Formula  Symmetry  System  Functional  Computed band gap [eV]  experimental value
BN  F-43m  +1% biaxial strain in the (001) plane  PBE0  6.35  unstrained BN (cubic, F-43m): band gap 6.0 eV
zinc telluride  F-43m  at a pressure of 1 GPa  HSE06@PBE  2.31  ZnTe (sphalerite, F-43m) at ambient pressure: band gap 2.25 eV (at Γ)
rhombohedral Sb  R-3m  -  PBE+D3(BJ)  0.00  Sb (amorphous): band gap 0.1 eV
Ruddlesden-Popper dibarium stannate  I4/mmm  -  PBEsol  2.79  -
lanthanum yttriate  P3m1  at a pressure of 1.5 GPa  GW (G0W0 from PBE)  5.91  -
Y4AsP3  Pm-3m  -  LDA  0.00  -
MgO  Fm-3m  at 6 GPa  GW (G0W0 from PBE)  7.60  MgO (rocksalt, Fm-3m) at ambient pressure: band gap 7.77 eV (300 K)
NaCl-type lithium iodide  -  -  PBEsol  4.31  band gap 6.0 eV